## hydroxylated α-cristobalite SiO2(101) (single silanols, 4.9 OH/nm²), band of the antisymmetric Hf-Cl stretch of Cl bonded to Hf (one mode per cell) at the reacting site after the step Ge-O-H* + HfCl4 → Ge-O-HfCl3* + HCl (earlier: GeCl4 binds at O-H and loses Cl as HCl, then H2O replaces the grafted group's Cl with OH, releasing HCl (three times)), 1.6 nm² cell
r²SCAN+rVV10 results
remark: such values missed their lab check in r2SCAN+rVV10; the product may have lower forms; less sure, as it couples to atoms that were held
harmonic vibrational frequency: 308 cm^-1
harmonic frequency with H replaced by D: 304 cm^-1

## hydroxylated α-Al2O3(0001) surface with 15.3 bridging OH groups per nm², band of the O-H stretch of OH bonded to Hf (one mode per cell) at the reacting site after the step O-H* + O-Hf(OH)3* → (O)2Hf(OH)2* + H2O (earlier: HfCl4 binds at O-H and loses Cl as HCl, then H2O replaces the grafted group's Cl with OH, releasing HCl (three times)), 1.4 nm² cell
DFT-PBEsol results
remark: such values missed their lab check in r2SCAN+rVV10; the product may have lower forms
harmonic vibrational frequency: 3762 cm^-1

## wurtzite GaN, substitutional Fe on the Ga site adjacent to substitutional Si on the Ga site (Fe_Ga–Si_Ga), charge 0, C1 symmetry, local vibrational mode: the highest of 8, mainly a stretch of N-Si
DFT (r2SCAN) results
harmonic frequency: 836 cm^-1
ω_harm (defect ²⁸Si → ³⁰Si): 829 cm^-1
harmonic vibrational frequency with one ¹⁴N atom 1.74 Å from the defect's Si replaced by ¹⁵N: 817 cm^-1

## Si(110):H with one H on every atop site, band of the antisymmetric Si-C stretch of CH3 bonded to Si (mixed with the rock of CH3 bonded to Si; 2 modes per cell) at the reacting site after the step Si-H* + SiMe3(NMe2) → Si-SiMe3* + HNMe2, 1.3 nm² cell
r²SCAN+rVV10 results
remark: the product may have lower forms
intensity-weighted band center in the harmonic approximation: 691 cm^-1
harmonic frequency with H replaced by D: 545 cm^-1

## 4H-SiC, substitutional S on the C site adjacent to Si on the C site (S_C–Si_C), 4H polytype, charge 0, C1 symmetry, local vibrational mode: the 2nd highest of 3, in a phonon gap
DFT (r2SCAN) results
remark: its lab check passed, but had no case like this
harmonic frequency: 676 cm^-1
ω_harm (defect ²⁸Si → ³⁰Si): 666 cm^-1

## hydroxylated hexagonal La2O3(0001) surface with 10.0 OH/nm², band of the Hf-O stretch of O bonded to Hf and three La (mixed with the La-O stretch of O bonded to Hf and three La; one mode per cell) at the reacting site after the step O-H* + HfCl4 → O-HfCl3* + HCl, 1.2 nm² cell
r²SCAN+rVV10 results
remark: such values missed their lab check in r2SCAN+rVV10; one of several forms of this termination; the product may have lower forms
harmonic vibrational frequency: 652 cm^-1
harmonic frequency with H replaced by D: 667 cm^-1

## amorphous InGaZnO4 with 6.9 OH/nm², band of the O-Zn stretch of Zn bonded to two O (mixed with the In-O stretch of O bonded to Ga, In and Zn; one mode per cell) at the reacting site after the step O-H* + O-ZnEt* → (O)2Zn* + C2H6 (earlier: ZnEt2 binds at O-H and loses Et as C2H6), 1.2 nm² cell
DFT-PBEsol results
remark: such values missed their lab check in r2SCAN+rVV10; one small patch, and a learned potential made the glass; the product may have lower forms
harmonic vibrational frequency: 709 cm^-1

## β-Si3N4(0001) with NH2 and NH coverages of 6.0 and 6.0 nm⁻², gain peak (mostly the antisymmetric C-H stretch of CH3 bonded to Si) in the infrared difference spectrum (after less before, reacting groups only, field normal to the surface, 20 cm-1 line width) of the step N-H* + SiMe3Cl → N-SiMe3* + HCl, 1.5 nm² cell
r²SCAN+rVV10 results
remark: such values missed their lab check in r2SCAN+rVV10; the product may have lower forms
harmonic vibrational frequency: 3091 cm^-1

## hydroxylated monoclinic HfO2(001) slab carrying 7.6 bridging OH groups per square nanometer, band of the O-H stretch of OH bonded to two Hf (3 modes per cell) at the reacting site before the step O-H* + MoO2Cl2 → O-MoO2Cl* + HCl, 1.1 nm² cell
rev-vdW-DF2 results
remark: such values missed their lab check in r2SCAN+rVV10
intensity-weighted band center in the harmonic approximation: 3699 cm^-1

## Ir(111), with a quarter layer of O in fcc hollows (2×2), band of the bend of CH bonded to two C and Ru (mixed with the skeletal bend at CH bonded to two C and Ru; the 6th highest in wavenumber of 7 such; 11 modes per cell) at the reacting site after the step RuCp2 → C10H9Ru* + H* (RuCp2 dissociates at a C-H bond of a ring), 1.0 nm² cell
r²SCAN+rVV10 results
remark: such values missed their lab check in r2SCAN+rVV10; the product may have lower forms
intensity-weighted band center in the harmonic approximation: 856 cm^-1
harmonic frequency with H replaced by D: 690 cm^-1